Calculated properties

Hole carriers in MgS$_{2}$ (Pa-3, No. 205) was studied in r2SCAN + SOC, where its maximum PF/τ at 300 K equals 22 ×10¹⁰ W/(m K² s), its maximum PF/τ at 600 K equals 48 ×10¹⁰ W/(m K² s) and its maximum PF/τ at 900 K equals 70 ×10¹⁰ W/(m K² s).